| compound | system | method | remark | result |
|---|---|---|---|---|
| the reaction SiH2I2* → SiH2I* + I* on Si-terminated tetragonal MoSi2(112) precovered with 4.0 N(CH3)2 per nm² | 1.24 nm² cell | harmonic transition-state theory on RPBE//rev-vdW-DF2 | the barrier may be too high, as the path starts above the reactants' lowest state; the surface itself rearranges; the layer rearranges into a higher form than its reference, and a lower one may exist; DFT didn't follow the whole path | log10 of the backward rate constant in s⁻¹ (300 °C, per site at unit coverages) -6.8; log10 of the reaction probability per collision from the gas (300 °C, if the layer doesn't block it) -29.5 |
| surface reaction in which Rh(chd)* splits into Rh(cyclo[CH2CHCHCHCHCH])* and H* on a Rh(100) slab | chd: 1,3-cyclohexadiene | harmonic transition-state theory on RPBE//rev-vdW-DF2 | a bond is so stretched that an adsorbate may be little more than its pieces | log10 of the backward rate constant in s⁻¹ (300 °C, per site at unit coverages) 4.6 |
| H elimination from adsorbed Ru(C6H6)(chd), giving Ru(cyclo[CCHCHCHCHCH])(chd)* and H*, on Ru(0001) at a CN precoverage of 2.5 nm⁻² | 1.59 nm² cell, chd: 1,3-cyclohexadiene | harmonic transition-state theory on r²SCAN+rVV10//rev-vdW-DF2 | the same calculation in rev-vdW-DF2 missed its lab check on clean surfaces' barriers; an adsorbate's ring lies on the surface, and has nearly left its metal | log10 of the backward rate constant in s⁻¹ (300 °C, per site at unit coverages) -18.0 |
| surface reaction SiH2I2(ads) → SiH2I(ads) + I(ads) on Ni/Si-terminated NiSi(111) initially covered with CO at 8.6 per nm² | 1.16 nm² surface supercell | harmonic transition-state theory on rev-vdW-DF2 | this method missed its lab check on clean surfaces' barriers; the surface itself rearranges; the layer rearranges into a higher form than its reference, and a lower one may exist | log10 of the backward rate constant in s⁻¹ (300 °C, per site at unit coverages) -7.9 |